## RbBS2 (R-3c), electrons
HSE06+SOC results
900 K Seebeck coefficient when doped to 1e+18 carriers per cubic centimeter: -772 μV K⁻¹
900 K Seebeck coefficient when doped to 1e+19 carriers per cubic centimeter: -574 μV K⁻¹
900 K Seebeck coefficient when doped to 1e+20 carriers per cubic centimeter: -375 μV K⁻¹
900 K Seebeck coefficient when doped to 1e+21 carriers per cubic centimeter: -173 μV K⁻¹